formula & symmetry & case & method & calculated electronic band gap [eV] \\
\hline
(100)-oriented Sc5YN6 surface & #12 & d_slab = 14.6 Å & LDA & 0.00 \\